HfRhNiZn [I-4m2, #119] | PET-OMat-S (machine-learned potential) | incompressibility 166 GPa
Ta3W6Mo2 [C2/m, #12] | PET-OMat-S (machine-learned potential) | incompressibility 258 GPa